DFT results

gaseous MoO2Cl2(OMe2), name: dichloro(dimethyl ether)dioxomolybdenum by ωB97M-V//ωB97X-D3(BJ) → Mo 4d weight in the excess-electron MO of the fragmented anion 60 %, Cl 3p weight in the excess-electron MO of the fragmented anion 17 %, O 2p weight in the excess-electron MO of the fragmented anion 17 %, contribution from outside the free atoms' occupied shells to the added electron's orbital in the fragmented anion 5 %, √⟨r²⟩ for the orbital holding the added electron in the fragmented anion 1.6 Å